Simulation summary

Formula  Symmetry  Functional  Formation energy [eV per atom]  lab value
trigonal AsHgO6V  P3  r2SCAN+rVV10  -1.59  -
orthorhombic K2Te6Tl  Imm2  r2SCAN+rVV10  -0.49  -
CuSiP2  I-42d  r²SCAN  -0.17  -
pyrite-type osmium ditelluride  -  r²SCAN  -0.13  -
tetragonal B2Ir2Lu  I4/mmm  PBEsol  -0.70  -
Li3Zn2Co3O8  R-3m  r2SCAN+rVV10  -1.70  -
BaPtSi3  I4mm  r²SCAN  -0.64  -
rhombohedral KPd3S2Zn  R-3m  PBE  -0.53  -
Mg2NiH4  I41/a  r²SCAN  -0.27  -
hexagonal H3LiPd  P6/mmm  r²SCAN  -0.24  -
YbO  Fm-3m  r2SCAN+rVV10  -3.27  -
InNTi2 MAX phase  -  r²SCAN  -1.21  -
monoclinic Al9Rh2  P2_1/c  r²SCAN  -0.52  -
tetragonal HgRbS  I4/mmm  r²SCAN  -0.78  -
monoclinic K4O6TiZr  Cm  r²SCAN  -2.66  -
LiMgPdAl  R-3m  r²SCAN  -0.57  -
orthorhombic BrTe3Tl2  Cmcm  r2SCAN+rVV10  -0.37  -
SrSnSiS4  Ama2  r2SCAN+rVV10  -1.22  -
K2Cd(TeO3)2  R-3m  r2SCANh  -1.42  -
monoclinic Cr2S3 (chromium(III) sulfide)  C2/m  r²SCAN  -1.00  Cr2S3 (phase not stated): formation enthalpy -432.3 kJ/mol (298.15 K)
rhombohedral MgIn2Se4 (magnesium indium selenide)  R-3m  HSE06+D3  -0.88  -
tetragonal Ni3S4Sr  I-42m  PBEsol  -0.74  -
cubic Cd2LaLi  Fm-3m  r²SCAN  -0.31  -
MgZn(SeO3)2  P21/c  r²SCAN  -1.45  -
trigonal GeHKSi  P-3m1  r²SCAN  -0.19  -
RuPdP4  P21  r2SCAN+rVV10  -0.52  -
rhombohedral Ag3VO4 (silver orthovanadate)  R3c  r²SCAN  -1.23  -
cubic H6LiMnSr2  Fm-3m  r2SCANh  -0.47  -
tetragonal BaF5Hg2Na  I4/mcm  r2SCAN+rVV10  -2.55  -
In2O2(CO3)  Cmcm  HSE06  -1.43  -
K2BeSnSb2  R3m  r²SCAN  -0.39  -
SrNiGeH  P4/nmm  r²SCAN  -0.56  -